Calculated properties

monoclinic MoLaN3 (space group C2/c), partner: Cu(001), face: (2 2 -1); r²SCAN+rVV10; DFT (r2SCAN+rVV10) work of adhesion to the copper (001) surface 1.95 J/m^2; r2SCAN+rVV10 wetting ratio with Cu(001) 0.48; interface energy with Cu(001) (r2SCAN+rVV10) 1.36 J/m^2
rhombohedral Y2N (space group R-3m), partner: Cu(001); r²SCAN+rVV10; DFT (r2SCAN+rVV10) work of adhesion to the copper (001) surface 2.98 J/m^2; r2SCAN+rVV10 wetting ratio with Cu(001) 0.73; interface energy with Cu(001) (r2SCAN+rVV10) 0.15 J/m^2